Calculated properties

formula, symmetry, system, functional, remark, surface energy [J/m2]
Ti3Ir9Pt6H2(010) surface, No. 21, "same orientation, cut at a different position", DFT-r2SCAN, -, 0.85
Ag3Sb, Pmmn, (010) surface, DFT-r2SCAN, -, 0.55
LiBa2Si3, P6/mmm, (0001) surface, DFT-PBE, -, 0.77
Ca3La8N9H2(10-3) surface, No. 12, -, r2SCAN+rVV10, -, 0.89
calcium magnesium silicide(110) surface, No. 139, -, DFT-r2SCAN, -, 0.74
half-Heusler TiPtSn(331) surface, No. 216, -, r2SCAN+rVV10, may be polar, 2.13
fluorite-type AuIn2(100) surface, -, -, r2SCAN+rVV10, -, 0.97
AcCuSi3(103) surface, No. 107, -, DFT-r2SCAN, -, 0.95
BaCu2Ga(10-17) surface, No. 166, -, DFT-r2SCAN, -, 0.86
HgNbS2(0001) surface, No. 187, -, DFT-PBE, -, 0.07
Sr2Ru2Al(021) surface, No. 64, -, DFT-r2SCAN, -, 0.79
OsGa2(111) surface, No. 70, -, r2SCAN+rVV10, -, 2.05
CrSi2, I4/mmm, "(101) surface, no spin", DFT-PBE, -, 2.24
LaPt, Cmcm, (010) surface, DFT-PBE, -, 0.75
AuBe(100) surface, No. 221, -, DFT-PBE, perhaps lowered by a distortion, 1.02
Bi2Pd2Pt7Te6(001) surface, No. 8, -, r2SCAN+rVV10, -, 0.57
Cs2Ba5Au11Sn2(0001) surface, No. 166, -, DFT-PBE, -, 0.40
Ca3Au4(001) surface, No. 51, -, DFT-PBE, -, 0.55
LiGaGe(331) surface, No. 216, -, r2SCAN+rVV10, may be polar, 0.90
AgAlSeS(10-10) surface, No. 156, -, r2SCAN+rVV10, may be polar, 0.59
BaSc4Au3Sb, P4/nmm, (001) surface, DFT-r2SCAN, -, 0.25
BaSm2PtO5(201) surface, No. 127, -, DFT-r2SCAN, -, 1.45
KLaBe4N4, P4/nbm, "(001) surface, another cut", r2SCAN+rVV10, may be polar, 1.01
Pb3Sn(221) surface, No. 221, -, r2SCAN+rVV10, -, 0.47